We ran hybrid DFT (HSE06) on P on S's site in GeS2 in I-42d and found that its (3+/+) defect level above the top of the valence band is 0.41 eV, its (3+/+) defect level below the bottom of the conduction band is 3.29 eV, its (+/0) defect level above the top of the valence band is 0.78 eV, its (+/0) defect level below the bottom of the conduction band is 2.92 eV, its (0/-) defect level above the top of the valence band is 1.92 eV and its (0/-) defect level below the bottom of the conduction band is 1.78 eV.